the learned potential PET-MAD (on structures that it relaxed and DFT didn't) run on BaMg3PbBiF in P4/nmm, No. 129, ion: Mg, by: vacancy finished: vacancy-mediated Mg migration barrier (MLIP) = 0.51 eV
the learned potential PET-MAD (on structures that it relaxed and DFT didn't) run on Mg3TeO6 in R-3, ion: Mg, by: vacancy finished: vacancy-mediated Mg migration barrier (MLIP) = 1.57 eV, Mg vacancy migration barrier for 3D diffusion (machine-learning potential) = 1.58 eV
the learned potential PET-MAD (on structures that it relaxed and DFT didn't) run on Rb2Mg3O4 in Ibam, No. 72, ion: Mg, by: vacancy finished: vacancy-mediated Mg migration barrier (MLIP) = 1.45 eV, Mg vacancy migration barrier for 3D diffusion (machine-learning potential) = 3.60 eV
the learned potential PET-MAD (on structures that it relaxed and DFT didn't) run on SrMg3SnSbF in P4/nmm, No. 129, ion: Mg, by: vacancy finished: vacancy-mediated Mg migration barrier (MLIP) = 0.53 eV